{"formula": "Y₄MgS₇", "sg": "#8", "xc": "r2SCAN", "highest phonon frequency ω_max [cm^-1]": 363, "maximum ωLO(Γ) [cm^-1]": 363}
{"formula": "CaAgCu₂F₈", "sg": "#82", "xc": "r2SCAN", "remark": "has imaginary modes; may be too low, without LO-TO splitting", "highest phonon frequency ω_max [cm^-1]": 537}
{"formula": "Ba₃Cr₂MoO₉", "sg": "#194", "xc": "r²SCAN+U", "highest phonon frequency ω_max [cm^-1]": 756, "mean vibrational frequency [cm^-1]": 332, "Debye temperature θD from the average phonon frequency [K]": 636, "maximum phonon gap [cm^-1]": 38, "zero-point energy [meV per atom]": 61.7, "cV(298 K) [J/g·K]": 0.390}
{"formula": "Cu₃VSe₂S₂", "sg": "#35", "xc": "r2SCAN", "highest phonon frequency ω_max [cm^-1]": 451, "maximum ωLO(Γ) [cm^-1]": 448, "mean vibrational frequency [cm^-1]": 205, "Debye temperature θD from the average phonon frequency [K]": 394, "maximum phonon gap [cm^-1]": 70, "zero-point energy [meV per atom]": 38.2}
{"formula": "PdCrTiO6", "sg": "P42nm", "xc": "r2SCAN", "remark": "may be too low, without LO-TO splitting", "highest phonon frequency ω_max [cm^-1]": 780}
{"formula": "GeIrTe", "sg": "#14", "xc": "r2SCAN", "highest phonon frequency ω_max [cm^-1]": 293, "mean vibrational frequency [cm^-1]": 167, "Debye temperature θD from the average phonon frequency [K]": 321, "maximum phonon gap [cm^-1]": 25, "zero-point energy [meV per atom]": 31.1, "cV(298 K) [J/g·K]": 0.180}
{"formula": "AgHg2AlSe4", "sg": "I-42m", "xc": "r²SCAN+rVV10", "highest phonon frequency ω_max [cm^-1]": 364, "maximum ωLO(Γ) [cm^-1]": 361}
{"formula": "InGaSeS₂", "sg": "#36", "xc": "r²SCAN+rVV10", "highest phonon frequency ω_max [cm^-1]": 413, "maximum ωLO(Γ) [cm^-1]": 413, "mean vibrational frequency [cm^-1]": 188, "Debye temperature θD from the average phonon frequency [K]": 361, "maximum phonon gap [cm^-1]": 22, "zero-point energy [meV per atom]": 35.0}
{"formula": "CsAgBr₂", "sg": "#63", "xc": "r²SCAN+rVV10", "highest phonon frequency ω_max [cm^-1]": 159, "maximum ωLO(Γ) [cm^-1]": 159, "mean vibrational frequency [cm^-1]": 75, "Debye temperature θD from the average phonon frequency [K]": 145, "maximum phonon gap [cm^-1]": 0, "zero-point energy [meV per atom]": 14.0}
{"formula": "MgCdS2", "sg": "Cm", "xc": "r2SCAN", "highest phonon frequency ω_max [cm^-1]": 394, "maximum ωLO(Γ) [cm^-1]": 394, "mean vibrational frequency [cm^-1]": 211, "Debye temperature θD from the average phonon frequency [K]": 404, "maximum phonon gap [cm^-1]": 26, "zero-point energy [meV per atom]": 39.2}
{"formula": "MgIn", "sg": "#123", "xc": "r2SCAN", "highest phonon frequency ω_max [cm^-1]": 231, "mean vibrational frequency [cm^-1]": 126, "Debye temperature θD from the average phonon frequency [K]": 242, "maximum phonon gap [cm^-1]": 0, "zero-point energy [meV per atom]": 23.5, "cV(298 K) [J/g·K]": 0.346}
{"formula": "HgP₂", "sg": "#160", "xc": "r²SCAN+rVV10", "highest phonon frequency ω_max [cm^-1]": 539, "mean vibrational frequency [cm^-1]": 202, "Debye temperature θD from the average phonon frequency [K]": 388, "maximum phonon gap [cm^-1]": 131, "zero-point energy [meV per atom]": 37.6, "cV(298 K) [J/g·K]": 0.253}
{"formula": "KPrO₂", "sg": "#166", "xc": "r2SCAN", "highest phonon frequency ω_max [cm^-1]": 496, "maximum ωLO(Γ) [cm^-1]": 496, "mean vibrational frequency [cm^-1]": 231, "Debye temperature θD from the average phonon frequency [K]": 444, "maximum phonon gap [cm^-1]": 0, "zero-point energy [meV per atom]": 43.0}
{"formula": "AgScSeS", "sg": "#160", "xc": "r2SCAN", "highest phonon frequency ω_max [cm^-1]": 370, "maximum ωLO(Γ) [cm^-1]": 370, "mean vibrational frequency [cm^-1]": 161, "Debye temperature θD from the average phonon frequency [K]": 310, "maximum phonon gap [cm^-1]": 16, "zero-point energy [meV per atom]": 30.0}
{"formula": "Sn₂Sb₂Te₄S", "sg": "#164", "xc": "r²SCAN+rVV10", "remark": "has imaginary modes; may be too low, without LO-TO splitting", "highest phonon frequency ω_max [cm^-1]": 201}
{"formula": "NaAu(SO4)2", "sg": "P21/c", "xc": "r2SCAN", "highest phonon frequency ω_max [cm^-1]": 1364, "mean vibrational frequency [cm^-1]": 478, "Debye temperature θD from the average phonon frequency [K]": 917, "maximum phonon gap [cm^-1]": 168, "zero-point energy [meV per atom]": 88.9, "cV(298 K) [J/g·K]": 0.481}
{"formula": "Y₂GeO₄(CO₃)", "sg": "#2", "xc": "r2SCAN", "highest phonon frequency ω_max [cm^-1]": 1519, "maximum ωLO(Γ) [cm^-1]": 1519, "mean vibrational frequency [cm^-1]": 462, "Debye temperature θD from the average phonon frequency [K]": 885, "maximum phonon gap [cm^-1]": 279, "zero-point energy [meV per atom]": 85.8}
{"formula": "Cs2NaGaF6", "sg": "R-3m", "xc": "r2SCAN", "highest phonon frequency ω_max [cm^-1]": 521, "mean vibrational frequency [cm^-1]": 221, "Debye temperature θD from the average phonon frequency [K]": 424, "maximum phonon gap [cm^-1]": 61, "zero-point energy [meV per atom]": 41.1, "cV(298 K) [J/g·K]": 0.469}
{"formula": "CuCrP2S6", "sg": "P21/c", "xc": "r²SCAN+rVV10", "highest phonon frequency ω_max [cm^-1]": 619, "maximum ωLO(Γ) [cm^-1]": 614, "mean vibrational frequency [cm^-1]": 275, "Debye temperature θD from the average phonon frequency [K]": 528, "maximum phonon gap [cm^-1]": 73, "zero-point energy [meV per atom]": 51.2}
{"formula": "MgMnSiO₅", "sg": "#2", "xc": "r²SCAN+U", "highest phonon frequency ω_max [cm^-1]": 1017, "maximum ωLO(Γ) [cm^-1]": 1000, "mean vibrational frequency [cm^-1]": 468, "Debye temperature θD from the average phonon frequency [K]": 897, "maximum phonon gap [cm^-1]": 46, "zero-point energy [meV per atom]": 87.0}
{"formula": "ZnSnP₂", "sg": "#115", "xc": "r2SCAN", "highest phonon frequency ω_max [cm^-1]": 365, "maximum ωLO(Γ) [cm^-1]": 352, "mean vibrational frequency [cm^-1]": 220, "Debye temperature θD from the average phonon frequency [K]": 422, "maximum phonon gap [cm^-1]": 96, "zero-point energy [meV per atom]": 41.0, "measured": "ZnSnP2 (chalcopyrite, I-42d): Debye temperature 352 K"}
{"formula": "InP2S6", "sg": "R3", "xc": "r²SCAN+rVV10", "highest phonon frequency ω_max [cm^-1]": 573, "mean vibrational frequency [cm^-1]": 247, "Debye temperature θD from the average phonon frequency [K]": 473, "maximum phonon gap [cm^-1]": 109, "zero-point energy [meV per atom]": 45.9, "cV(298 K) [J/g·K]": 0.525}
{"formula": "rock-salt CsF", "sg": "#225", "xc": "r2SCAN", "highest phonon frequency ω_max [cm^-1]": 238, "maximum ωLO(Γ) [cm^-1]": 238, "mean vibrational frequency [cm^-1]": 105, "Debye temperature θD from the average phonon frequency [K]": 202, "maximum phonon gap [cm^-1]": 33, "zero-point energy [meV per atom]": 19.6, "measured": "zone-centre LO phonon 245 cm⁻¹ (rock salt), Debye temperature 245 K"}
{"formula": "Ge4SeS3", "sg": "P-1", "xc": "r²SCAN+rVV10", "highest phonon frequency ω_max [cm^-1]": 326, "mean vibrational frequency [cm^-1]": 170, "Debye temperature θD from the average phonon frequency [K]": 326, "maximum phonon gap [cm^-1]": 31, "zero-point energy [meV per atom]": 31.6, "cV(298 K) [J/g·K]": 0.401}